## ordered Hf0.5Zr0.5C (R-3m), (11-20) surface plane, 4.9 Å film
DFT-PBE results
E_vac − E_F: 3.57 eV